Simulation summary

Compound & Space group & Method & E$_{surf}$ [J/m^2] \\
\hline
Cs$_{2}$PtTe$_{2}$(100) slab & Immm, no. 71 & r2SCAN+rVV10 & 0.45 \\